First-principles data

## TaMnB3 (space group Cmcm)
r2SCAN results
density: 10.02 g/cm³
signed distance to the hull of all other phases (positive above): 16 meV/atom
cohesive energy per atom: 6.58 eV atom⁻¹
total DOS at the Fermi energy: 0.26 per eV per atom

## TiCl3 (space group P-1)
r2SCAN+U results
density: 2.44 g/cm³
signed distance to the hull of all other phases (positive above): 115 meV/atom
lab value: TiCl3 (α, R-3): density 2.71 g/cm³ (X-ray diffraction)

## BaSrBiTaO6 (space group F-43m)
r2SCAN results
density: 7.54 g/cm³
signed distance to the hull of all other phases (positive above): 97 meV/atom
cohesive energy per atom: 5.81 eV atom⁻¹

## LiGaH4 (space group I41/a)
r2SCAN results
density: 2.28 g/cm³
signed distance to the hull of all other phases (positive above): 46 meV/atom
cohesive energy per atom: 2.41 eV atom⁻¹

## CaCuO2 (space group P4/mmm)
r2SCAN results
density: 4.83 g/cm³
signed distance to the hull of all other phases (positive above): -1 meV/atom
total DOS at the Fermi energy: 0.17 per eV per atom

## NaAu(CO3)2 (space group Cmme)
r2SCAN results
density: 3.11 g/cm³
signed distance to the hull of all other phases (positive above): 18 meV/atom
cohesive energy per atom: 4.88 eV atom⁻¹

## TlMn2OF7 (space group Imm2)
r2SCAN+U results
density: 5.22 g/cm³
signed distance to the hull of all other phases (positive above): 62 meV/atom

## HfOS (space group R3m)
PBE results
density: 5.88 g/cm³
cohesive energy per atom: 6.55 eV atom⁻¹

## LuFe2Ga8 (space group I4/mmm)
r2SCAN results
density: 7.07 g/cm³
cohesive energy per atom: 3.35 eV atom⁻¹
total DOS at the Fermi energy: 0.266 per eV per atom

## YPtSn (space group F-43m)
PBE results
density: 9.07 g/cm³
signed distance to the hull of all other phases (positive above): 64 meV/atom
cohesive energy per atom: 5.33 eV atom⁻¹
total DOS at the Fermi energy: 1.10 per eV per atom

## CsTlCl3 (space group Fm-3m)
rev-vdW-DF2 results
density: 4.28 g/cm³
signed distance to the hull of all other phases (positive above): 15 meV/atom

## CuCd(OH)4 (space group P21)
r2SCAN+D4 results
density: 4.54 g/cm³
signed distance to the hull of all other phases (positive above): 47 meV/atom

## BiIrSe (space group Pca21)
r2SCAN results
density: 12.47 g/cm³
signed distance to the hull of all other phases (positive above): 12 meV/atom
cohesive energy per atom: 4.29 eV atom⁻¹
lab value: BiIrSe (pyrite type, P213): density 12.82 g/cm³ (298 K, ordered, X-ray density)

## SiAs2 (space group P-3m1)
r2SCAN+rVV10 results
density: 5.42 g/cm³
signed distance to the hull of all other phases (positive above): 261 meV/atom
cohesive energy per atom: 3.49 eV atom⁻¹
total DOS at the Fermi energy: 0.40 per eV per atom
lab value: SiAs2 (Pbam): density 4.3 g/cm³

## YOs2 (space group Fd-3m)
PBE results
density: 14.32 g/cm³
cohesive energy per atom: 7.26 eV atom⁻¹
total DOS at the Fermi energy: 1.17 per eV per atom

## BaMg2As2 (space group I4/mmm)
r2SCAN+rVV10 results
density: 4.37 g/cm³
signed distance to the hull of all other phases (positive above): 30 meV/atom
cohesive energy per atom: 3.52 eV atom⁻¹

## CaMn2O8 (space group P-3m1)
r2SCAN+U results
density: 2.82 g/cm³
signed distance to the hull of all other phases (positive above): 298 meV/atom

## Ti2W2Os2Si3 (space group Ima2)
PBE results
density: 11.69 g/cm³
cohesive energy per atom: 6.98 eV atom⁻¹
total DOS at the Fermi energy: 0.26 per eV per atom

## LaFe5As3 (space group P21/m)
r2SCAN results
density: 7.37 g/cm³
cohesive energy per atom: 4.34 eV atom⁻¹
total DOS at the Fermi energy: 0.398 per eV per atom

## GdO(NO3) (space group Aem2)
r2SCAN+rVV10 results
density: 5.31 g/cm³
signed distance to the hull of all other phases (positive above): -5 meV/atom
cohesive energy per atom: 5.24 eV atom⁻¹

## SiPN3 (space group Pna21)
r2SCAN results
density: 3.00 g/cm³
signed distance to the hull of all other phases (positive above): 12 meV/atom
cohesive energy per atom: 5.30 eV atom⁻¹

## PbBeF4 (space group P21/m)
r2SCAN+rVV10 results
density: 5.79 g/cm³
cohesive energy per atom: 4.83 eV atom⁻¹

## LaAl (space group Cmcm)
r2SCAN results
density: 5.18 g/cm³
signed distance to the hull of all other phases (positive above): -20 meV/atom
cohesive energy per atom: 4.23 eV atom⁻¹
total DOS at the Fermi energy: 0.35 per eV per atom
lab value: density 5.145 g/cm³ (X-ray density)

## LiAgF4 (space group C2/c)
r2SCAN results
density: 4.42 g/cm³
signed distance to the hull of all other phases (positive above): -47 meV/atom
cohesive energy per atom: 3.22 eV atom⁻¹

## Be11C4N2 (space group Amm2)
r2SCAN results
density: 2.43 g/cm³
cohesive energy per atom: 5.32 eV atom⁻¹

## PrMgNi4H4 (space group Pmn21)
r2SCAN results
density: 6.61 g/cm³
signed distance to the hull of all other phases (positive above): 84 meV/atom
total DOS at the Fermi energy: 0.20 per eV per atom

## CuVF8 (space group Cmmm)
r2SCAN+U results
density: 3.68 g/cm³
signed distance to the hull of all other phases (positive above): 154 meV/atom

## cinnabar HgTe
r2SCAN+D4 results
density: 8.66 g/cm³
signed distance to the hull of all other phases (positive above): 23 meV/atom
lab value: HgTe (F-43m): density 8.08 g/cm³ (single crystal, 298 K)

## Tl2PbSb2O5 (space group Cm), spin-paired calculation
vdW-DF-cx results
density: 7.79 g/cm³

## FeHfTe (space group P-3m1), spin-paired calculation
r2SCAN+rVV10 results
density: 9.34 g/cm³
cohesive energy per atom: 4.96 eV atom⁻¹
total DOS at the Fermi energy: 0.737 per eV per atom

## LiFeCoGe (space group F-43m)
r2SCAN results
density: 6.96 g/cm³
cohesive energy per atom: 3.87 eV atom⁻¹
total DOS at the Fermi energy: 0.157 per eV per atom

## Li5In (space group C2/m)
r2SCAN results
density: 2.24 g/cm³
signed distance to the hull of all other phases (positive above): 0 meV/atom
cohesive energy per atom: 1.93 eV atom⁻¹
total DOS at the Fermi energy: 0.29 per eV per atom